We ran r²SCAN ΔSCF on r²SCAN+rVV10 geometries on a surface Pd atom (bonded to 2 H and 9 Pd; 0.1 Å above the adsorbate-free surface's top heavy atom) beside reacted AsH3 (split into As (on Pd) and 3 × H (on Pd)) on adsorbate-free Pd (111) facet (surface coverage 0.95 nm⁻²) (remark: its lab check passed, but had no case like this; other products may be lower) and found that its binding energy of the Pd 3d5/2 photoemission line (zero at the Fermi level, calibrated using one measured line) is 335.26 eV, its Pd 3d5/2 core-level shift with respect to the substrate line is 0.17 eV, its initial-state contribution to the Pd 3d5/2 core-level shift relative to the substrate peak is -0.21 eV and its final-state component of the Pd 3d5/2 CLS (referenced to the substrate line) is 0.38 eV.